DFT results

r2SCAN meta-GGA run on V3IrN (Cmcm) finished: density of states at the Fermi level = 0.76 per eV per atom
r2SCAN meta-GGA run on Pt₄ScCa₂Ge₃ (P4̄m2, No. 115) finished: density of states at the Fermi level = 0.56 per eV per atom
r2SCAN meta-GGA run on Cu9Al2Ge (P4/mmm) finished: density of states at the Fermi level = 0.27 per eV per atom
r2SCAN meta-GGA run on TaV8W3 (P3m1) finished: density of states at the Fermi level = 0.53 per eV per atom
r2SCAN meta-GGA run on CaAuZnAl2 (I4mm) finished: density of states at the Fermi level = 0.37 per eV per atom
r2SCAN meta-GGA run on Ag3PbBr2F6 (C2/m) finished: density of states at the Fermi level = 0.38 per eV per atom
r2SCAN+rVV10 run on La₄SiBiTe₂ (P2/m, No. 10) finished: density of states at the Fermi level = 0.31 per eV per atom
r2SCAN meta-GGA run on AlCaBa₂Ge₂ (Ibam, No. 72) finished: density of states at the Fermi level = 0.47 per eV per atom
r2SCAN meta-GGA run on Zr₅S₈ (C2/m, No. 12) finished: density of states at the Fermi level = 0.35 per eV per atom
r2SCAN meta-GGA run on Al₂Au₂Dy (P4/nmm, No. 129) finished: density of states at the Fermi level = 0.40 per eV per atom
r2SCAN meta-GGA run on Pd₅CaSi₂ (Immm, No. 71) finished: density of states at the Fermi level = 0.37 per eV per atom
r2SCAN meta-GGA run on NiRhAl2 (P4/mmm) finished: density of states at the Fermi level = 0.39 per eV per atom
r2SCAN meta-GGA run on TiTaGeC (P-6m2) finished: density of states at the Fermi level = 0.54 per eV per atom
r2SCAN meta-GGA run on GaPtRuFe (F4̄3m, No. 216) finished: density of states at the Fermi level = 0.37 per eV per atom
r2SCAN+rVV10 run on Ti₃Se₂S₄ (P3m1, No. 156) finished: density of states at the Fermi level = 0.12 per eV per atom
r2SCAN+rVV10 run on BiAuYb (P6₃mc, No. 186) finished: density of states at the Fermi level = 0.25 per eV per atom
r2SCAN meta-GGA run on In₂PdLa₂ (C2/m, No. 12) finished: density of states at the Fermi level = 0.66 per eV per atom
r2SCAN+rVV10 run on La₄P₃S (Cmmm, No. 65) finished: density of states at the Fermi level = 0.24 per eV per atom
r2SCAN meta-GGA run on Mn₉Mo₂Sc (C2, No. 5) finished: density of states at the Fermi level = 0.64 per eV per atom
r2SCAN meta-GGA run on Ti6FeRu (I4/mmm) finished: density of states at the Fermi level = 1.02 per eV per atom
r2SCAN meta-GGA run on CoTi₃N (Cmcm, No. 63) finished: density of states at the Fermi level = 0.43 per eV per atom
r2SCAN meta-GGA run on RhCoP (P4/nmm, No. 129) finished: density of states at the Fermi level = 0.55 per eV per atom
r2SCAN meta-GGA run on V₃Ta₃C (Fd3̄m, No. 227) finished: density of states at the Fermi level = 0.85 per eV per atom
r2SCAN meta-GGA run on FePd4Cu (Cmmm) finished: density of states at the Fermi level = 0.49 per eV per atom
r2SCAN meta-GGA run on ZnNiMg (I4mm, No. 107) finished: density of states at the Fermi level = 0.44 per eV per atom
r2SCAN meta-GGA run on YVSn (P4/nmm) finished: density of states at the Fermi level = 0.93 per eV per atom
r2SCAN meta-GGA run on Ga₂Co₅Sm₂ (R3̄m, No. 166) finished: density of states at the Fermi level = 0.56 per eV per atom
r2SCAN+rVV10 run on Pt₂Ba₂Sb (C2/c, No. 15) finished: density of states at the Fermi level = 0.62 per eV per atom
r2SCAN meta-GGA run on Ga₃PdMg₃Si₂ (P6̄2m, No. 189) finished: density of states at the Fermi level = 0.17 per eV per atom
r2SCAN meta-GGA run on AuAg₅Se₄ (C2/m, No. 12) finished: density of states at the Fermi level = 0.19 per eV per atom
r2SCAN meta-GGA run on tetragonal Mn2B (I4/mcm) finished: density of states at the Fermi level = 0.30 per eV per atom
r2SCAN meta-GGA run on GaAg₃Mg (P2₁/c, No. 14) finished: density of states at the Fermi level = 0.27 per eV per atom